With DFT-r2SCAN, we obtain for the dilute limit of Ir doping in Hf5N4Sc [C2/m, No. 12] an enthalpy of solution of Ir of 1.48 eV, a solution energy of Ir referenced to its chemical potential at saturation of 3.82 eV and an Ir impurity relaxation volume Ω_rel of -0.3 Å^3.
With DFT-r2SCAN, we obtain for the dilute limit of Ir doping in Si4Zr5 [P41212, No. 92] an enthalpy of solution of Ir of -0.25 eV, a solution energy of Ir referenced to its chemical potential at saturation of 1.39 eV and an Ir impurity relaxation volume Ω_rel of 2.8 Å^3.
Calculations on the dilute limit of Ir doping in MoN6Ti5 [C2/m, No. 12] with DFT-r2SCAN yield an enthalpy of solution of Ir of 3.63 eV, a solution energy of Ir referenced to its chemical potential at saturation of 4.31 eV and an Ir impurity relaxation volume Ω_rel of 2.8 Å^3.